formula & space group & system & theory & remark & result \\
\hline
Cu2CoGeS4 & I-42m & Cd substituting for Cu, 1 in 8 & AK13 & not the ground state & net spin moment of the cell 11 μB; largest spin moment on one atom 2.278 μB \\
hexagonal Hf$_4$AuC$_2$P & P$\bar{6}$m2, No. 187 & (11$\bar{2}$0)-oriented surface, 8.3 Å thin film & DFT-PBEsol & - & density of states within about 0.2 eV of the Fermi level 0.321 states/eV per atom \\
cubic TiFeIrGa & F$\bar{4}$3m, No. 216 & point defect Ru$_{Ir}$, 1 out of 8 & DFT-PBEsol & - & substitution energy 0.38 eV \\
Ta4Ga2N & Pbam & (100) surface, 10.8 Å film & HSEsol+SOC & - & work function 4.49 eV \\
trigonal Pt$_3$Bi$_4$Te$_2$ & P31m, No. 157 & - & PET-OMat-S (machine-learned potential) & - & elastic constant C44 12.22 GPa; Poisson's ratio (Hill average) 0.304; longitudinal speed of sound in a polycrystal 1.951 km/s; transverse speed of sound in a polycrystal 1.035 km/s; elastic Debye temperature 114.0 K \\
MgIr8 & I4/mmm & - & DFT (r2SCAN) & - & density of states within about 0.2 eV of the Fermi level 0.935 states/eV per atom \\
Heusler Rh2CuSn & Fm-3m & (110) surface, 6.5 Å film & hybrid DFT (HSE06) & doubtful: it includes the strain energy of another functional's geometry & surface energy 1.74 J/m2 \\
tetragonal WReSn & I4/mmm, No. 139 & - & MS-PBEl & doubtful & density of states within about 0.4 eV of the Fermi level 0.412 states/eV per atom \\